{"compound": "Ba4ICl7", "space_group": "No. 6", "method": "GGA-PBEsol", "remark": "doubtful: it includes the strain energy of another functional's geometry", "energy of mixing from BaCl2 and BaI2 in the Pnma structure [meV/atom]": -0.576}